DFT results

formula, space group, case, method, DOS at E_F [states/(eV atom)]
Ni, #225, "substrate-free layer, 1.1 nm thick, parallel to the (110) plane, 9-layer slab", RPBE on rescaled PBEsol geometries, 1.93